{"formula": "a free-standing (101) film of 6 cation layers cut from tetragonal (P42/nmc) HfO2", "case": "indexed on a 3.6 × 3.6 × 5.2 Å cell, bare, doped with 1 Ta for Hf and 1 N for O per 45 Å² cell, dopants in the outermost cation layer", "xc": "r2SCAN+rVV10", "remark": "not checked against measurements; the doped film is only metastable", "d_min(Ta–N) [angstrom]": 3.95, "mean Δ(bond vector) far from dopants [angstrom]": 0.02}